Calculated properties

monoclinic Li5ReO5 (C2/m) / r2SCAN+DMFT at 600 K with no U on the anions, paramagnetic (remark: as a metal, which may be false) / lowest plasmon energy ħω_p from DMFT (highest-conductivity or averaged polarization): 1.46 eV
tetragonal Sc7Sn3N2(001) (I4/mmm) / DFT (r2SCAN) / work function φ: 3.54 eV
La3Bi2Te (C2/m) / DFT (r2SCAN) / enthalpy of formation: -1.51 eV per atom
trigonal La3ZnGa2(10-10) (P-3m1) / DFT (r2SCAN) / surface energy σ: 0.92 J m-2
trigonal ZrAl4C4 (P-3m1) / DFT (r2SCAN) / orientationally averaged coefficient of linear thermal expansion αL at 300 K from fully quasiharmonic r²SCAN calculations: 6.3 10⁻⁶/K / absolute ratio of negative- to positive-Grüneisen mode contributions to thermal expansion at 300 K, calculated with r²SCAN: 0.00 %
cubic Mg6SiO8 (Fm-3m) / r2SCANh / calculated minimum direct band gap: 6.84 eV / calculated density: 3.53 g/cc / E_hull (compound itself excluded from the hull): 44 meV per atom
trigonal InSn2Te3 (P-3m1) / r2SCAN+rVV10 / mean atomic volume: 30.9 A^3/atom
cubic LiPu4Ir3 (Im-3m) / DFT (r2SCAN) / calculated density: 15.66 g/cc / E_hull (compound itself excluded from the hull): 110 meV per atom / cohesive energy: 4.97 eV per atom / DOS(EF): 0.46 per eV per atom